Simulation summary

Q: What does rev-vdW-DF2 give for SiBrCl_ads → SiCl_ads + Br_ads on silicon-terminated Mo₃Si(110)?
A: The length of the breaking Si-Br bond in the transition state is 2.94 Å, the abs(ν_imag) at the TS, rigid slab is 140 cm-1, the net adsorbate charge at the transition state from Bader analysis is -0.49 e and the change in forward activation energy on including zero-point energy is -0.02 eV.

Q: What does rev-vdW-DF2 give for bond scission in adsorbed SiBrCl yielding SiCl* + Br* on the Si/Ti-terminated (131) plane of the C54 polymorph of TiSi₂ (Miller indices for a < b < c) (remark: further bonds break past the saddle)?
A: The length of the breaking Si-Br bond in the transition state is 2.66 Å, the abs(ν_imag) at the TS, rigid slab is 17 cm-1, the net adsorbate charge at the transition state from Bader analysis is -0.81 e and the change in forward activation energy on including zero-point energy is 0.00 eV.